[r2SCAN meta-GGA] P replacing Si at a (011) twin boundary in NiSi (MnP-type), with 3.01 solute atoms per square nanometre: shortest P-Ni distance = 2.19 Å, shortest P-Si distance = 2.63 Å, Bader charge of the P solute = -0.34 e, expansion normal to the boundary, relative to the clean one = 0.02 Å
[scalar-relativistic r²SCAN] an isolated pair of neutral Na and Ir atoms, lowest electronic state found, positive if the Ir end is positive: dipole moment (0.25 Å apart) = 2.44 D, dipole moment (0.3 Å apart) = 1.45 D, dipole moment (0.35 Å apart) = 1.20 D, dipole moment (0.4 Å apart) = 0.35 D, dipole moment (0.45 Å apart) = -0.85 D, dipole moment (0.5 Å apart) = 0.33 D
[LAK] Al1 La1 in Cmcm, structure relaxed with r2SCAN, axes chosen so that a > b > c: ballistic conductance per area (across the (001) plane) = 0.229 ×10¹⁵ S/m², ballistic conductance per area (across the (100) plane) = 0.141 ×10¹⁵ S/m², ballistic conductance per area (across the (010) plane) = 0.195 ×10¹⁵ S/m², ballistic conductance per area (across the (110) plane) = 0.179 ×10¹⁵ S/m², ballistic conductance per area (across the (101) plane) = 0.220 ×10¹⁵ S/m², ballistic conductance per area (across the (011) plane) = 0.224 ×10¹⁵ S/m²
[GGA-PBEsol] Zn-Ta co-doped wurtzite AlN with 4.17% Zn and 2.08% Ta on the cation sites, 0 GPa, Al₄₅Zn₂TaN₄₈ quasirandom supercell, single configuration (remark: the same calculation in r2SCAN+rVV10 missed its lab check): optical permittivity perpendicular to c = 4.73, optical permittivity along c = 5.00
[r2SCAN meta-GGA] monoclinic HfO2 in P21/c, Ir on Hf's site, charge -1: Bader charge of Hf (mean over 2 atoms 3.3 Å from the defect's centre) = 2.65 e, Bader charge of Hf (one atom 3.4 Å from the defect's centre) = 2.65 e, Bader charge of O (one atom 3.4 Å from the defect's centre) = -1.30 e, Bader charge of Hf (mean over 2 atoms 3.6 Å from the defect's centre) = 2.65 e, Bader charge of O (one atom 3.6 Å from the defect's centre) = -1.29 e, Bader charge of Hf (mean over 2 atoms 3.8 Å from the defect's centre) = 2.63 e
[scalar-relativistic MP2] an isolated pair of neutral Be and Sb atoms, lowest electronic state found, relative to the separate atoms (remark: not checked against measurements): interaction energy (0.9 Å apart) = 66.69 eV, interaction energy (1 Å apart) = 44.19 eV, interaction energy (1.1 Å apart) = 30.05 eV, interaction energy (1.2 Å apart) = 20.70 eV, interaction energy (1.3 Å apart) = 14.27 eV, interaction energy (1.4 Å apart) = 9.737 eV
[r²SCAN+rVV10] rutile TiO2 with 2 Al for Ti and 1 Mo for Ti in 8 formula units, lowest arrangement found, stress-free, space group Imm2, the ideal rutile cell's axes a ≤ b (remark: not checked against measurements): lattice constant a = 4.560 Å, lattice constant b = 4.560 Å, lattice constant c = 2.935 Å, volume per formula unit = 30.49 Å³, largest deviation of a cell angle from 90° = 1.5 degrees
[r²SCAN+rVV10] Pt3 on S-deficient monolayer MoS₂ (freestanding, one S vacancy per 16 top S sites), lowest total energy among the structures sampled, no cluster-surface reaction (remark: this method missed its lab check): energy per atom relative to the bulk metal = 1.47 eV, binding energy per atom against free atoms (positive if bound) = 4.64 eV
[scalar-relativistic r²SCAN] isolated Cu⁰–Cs⁰ atom pair, in the lowest electronic state located: energy of the next electron configuration found above the lowest (0.5 Å apart) = 0.97 eV, energy of the next electron configuration found above the lowest (0.6 Å apart) = 0.55 eV, energy of the next electron configuration found above the lowest (0.7 Å apart) = 0.09 eV, energy of the next electron configuration found above the lowest (0.8 Å apart) = 0.45 eV, energy of the next electron configuration found above the lowest (0.9 Å apart) = 0.86 eV, energy of the next electron configuration found above the lowest (1.2 Å apart) = 0.93 eV
[transition-state theory on r²SCAN+rVV10] a-SiO₂ (4.1 OH/nm²), reaction O-H* + Ru(EtCp)(dmpd) → O-Ru(EtCp)* + Hdmpd (Ru(EtCp)(dmpd) = (2,4-dimethylpentadienyl)(ethylcyclopentadienyl)ruthenium) at a full inhibitor layer of (dimethylamino)trimethylsilane (bound by SiMe3(NMe2) + H* → SiC3H9* + C2H7N; 2.8 per nm²), less one molecule per cell,, surface cell area 1.45 nm², p = 10 Pa (remark: not checked against measurements; from a constrained structure, not a true saddle; one patch of a glass that a learned potential made; the slab has a lower form; the top may be a constrained point on the way into the layer; with estimated vibrations): Arrhenius activation energy of the reaction from the adsorbed state (250 °C) = 1.72 eV, log10 of the prefactor of the reaction from the adsorbed state in s⁻¹ (250 °C) = 13.4, log10 of the rate constant of the reaction from the adsorbed state in s⁻¹ (250 °C) = -3.2, log10 of the reverse rate constant in s⁻¹ (250 °C) = 3.4, log10 of the reaction probability per collision (250 °C) = -15.7
[r²SCAN+rVV10//rev-vdW-DF2] Ru(Me-amd)2(CO)2 adsorbed on Ru(10-15), Me-amd: N,N'-dimethylacetamidinate (remark: the same calculation in rev-vdW-DF2 missed its lab check on binding energies; some starts fell apart, so it may be short-lived): harmonic free energy of adsorption at 10 Pa (200 °C) = -4.41 eV, harmonic free energy of adsorption at 10 Pa (300 °C) = -3.97 eV, harmonic free energy of adsorption at 10 Pa (400 °C) = -3.54 eV
[HSE06 hybrid DFT] monoclinic ZrO₂ in P2₁/c, vacancy–C defect pair (Vac_O–C_O), charge +1, spin 1/2, on the O site with 4 Zr at a mean 2.21 Å and the O site with 3 Zr at a mean 2.09 Å, about C1 symmetry, nucleus: O with 4 Zr at 2.14 to 2.34 Å, 2.67 Å from the atom with the most spin (remark: this charge is never the stable one): isotropic ¹⁷O hyperfine coupling a = -27.1 MHz, axial ¹⁷O hyperfine coupling b (A∥ = a + 2b) = -9.83 MHz, quadrupole coupling eQVzz/h of ¹⁷O = -0.96 MHz, field-gradient asymmetry η = 0.81, net spin on the atom (in its Voronoi cell) = 0.063 electrons, net s spin on the atom (in its PAW sphere) = 0.003 electrons
[r²SCAN with semicore states] amorphous InGaZnO4 (cooled at 3 K/ps), Zn atom (bonded to 4 O at 1.90 to 2.07 Å), defect-free, quenched sample 4 (remark: such values missed their lab check; a learned potential made the glass): quadrupole coupling C_Q of ⁶⁷Zn = -22.2 MHz
[r²SCAN+rVV10] wurtzite GaN with Zn on 25% of the cation sites and Si on 25% of the cation sites, stress-free, one quasi-random Ga24Zn12Si12N48 cell: effective coordination number of N = 3.5, mean bond length of N = 1.880 Å
[ωB97M-V/SMD//B3LYP-D4] aqueous cleavage of the Si-Si bond of Si(OH)-Si across the dimer of a nine-atom cage cut from Si(100) and capped with H (a cluster model of silicon) by HF, microsolvated by 3 extra waters, 1 mol/L etchant, associative route (remark: this method missed its lab check): Gibbs energy barrier at 25 °C (largest rise from the reactants or any minimum reached first) = 56.0 kJ/mol, log10 of the Eyring rate per bond in s⁻¹ (25 °C, 1 mol/L of etchant) = 3.0, log10 of the second-order Eyring rate constant per bond in L mol⁻¹ s⁻¹ (25 °C, dilute limit) = 3.0
[optB88-vdW//rev-vdW-DF2] CH₃CH(CH₃)NC(CH₃)NC(CH₃)CH₃ on δ-Ni₂Si(100), Ni-terminated, in the b < a < c axis setting (remark: the same calculation in rev-vdW-DF2 missed its lab check on binding energies): harmonic free energy of adsorption at 10 Pa (200 °C) = -0.90 eV, harmonic free energy of adsorption at 10 Pa (300 °C) = -0.57 eV, harmonic free energy of adsorption at 10 Pa (400 °C) = -0.25 eV
[harmonic transition-state theory on r²SCAN+rVV10//rev-vdW-DF2] reaction between surface-bound IrCl(CO)₃ and SiI₃ yielding Ir(CO)₃ and SiClI₃ adsorbates on the Si-terminated (011) face of IrSi (axes chosen so that b < a < c) (remark: the same calculation in rev-vdW-DF2 missed its lab check on barriers; further bonds break past the saddle): log10 of the forward rate constant in s⁻¹ (200 °C, per site at unit coverages) = -2.2, log10 of the forward rate constant in s⁻¹ (300 °C, per site at unit coverages) = 0.3, log10 of the forward rate constant in s⁻¹ (400 °C, per site at unit coverages) = 2.2, log10 of the backward rate constant in s⁻¹ (300 °C, per site at unit coverages) = 10.7
[r²SCAN+rVV10] pristine Cu(111), reaction [C2H5O]* + Ru(EtCp)2 → EtCp* + [C2H5O]Ru(EtCp) (Ru(EtCp)2 = bis(ethylcyclopentadienyl)ruthenium) at a full inhibitor layer of ethanol (bound by EtOH → C2H5O* + ½ H2; 4.7 per nm²), surface cell area 1.48 nm² (remark: not checked against measurements; from a constrained structure, not a true saddle): transition-state energy (relative to the separated reactants) = 1.94 eV, activation barrier (from the adsorbed state) = 2.52 eV
[r²SCAN+rVV10] tetragonal (P42/nmc) Hf₀.₅Zr₀.₅O₂ doped with 25 at.% Ce (cation basis), 0 GPa, Hf₁₂Zr₁₂Ce₈O₆₄ quasirandom supercell, single configuration: mean Bader charge of Ce = 2.41 e, mean Bader charge of Hf = 2.73 e, mean Bader charge of Zr = 2.69 e, mean Bader charge of O = -1.32 e
[HSE06 hybrid DFT] rhombohedral YOF in R-3m, H on O's site, with the pure elements as reservoirs (remark: not checked against measurements): formation energy with Fermi level in mid gap = 3.88 eV, most stable charge with Fermi level in mid gap = 1 e, formation energy with Fermi level at valence band top (charge +1) = 0.56 eV, formation energy with Fermi level at valence band top (charge -1) = 11.86 eV
[PBEsol + defect scattering theory] Os2Al3 in I4/mmm, Os on Al's site, the 2a Al site (remark: not checked against measurements): residual resistivity in the dilute limit (averaged over directions) = 61.2 μΩ cm per at.%
[r²SCAN+rVV10//rev-vdW-DF2] adsorbed SiIN(CH₃)₂ on silicon-terminated MoSi₂(101̄1) (hexagonal polymorph) (remark: the same calculation in rev-vdW-DF2 missed its lab check): formation energy (against CH4(g), NH3(g), SiH4(g), HI(g) and H2(g)) = -0.79 eV
[r²SCAN+rVV10] wurtzite-structure GaN with 25% of its cation sites occupied by Sc, cell relaxed to zero stress, single Ga₃₆Sc₁₂N₄₈ SQS, lowest-energy polarization inversion path found with no imposed uniformity, 48 f.u.: volume per cation site (at the transition state) = 24.45 Å³, c/a ratio (at the transition state) = 1.590, computed band gap (at the transition state) = 2.50 eV
[r2SCAN meta-GGA] a Si dangling bond (backed by two Si and one O) near the interface of HfO2/SiO2 on Si(001), 0.6 Å into the Si from interface 1, the upper (001) face of Si against SiO2, total charge 0, reaction: Si-F + H2O → Si-OH + HF (remark: one path at one site in one model; not checked against measurements): forward barrier = 1.22 eV, reverse barrier = 2.76 eV, reaction energy (final less initial state) = -1.54 eV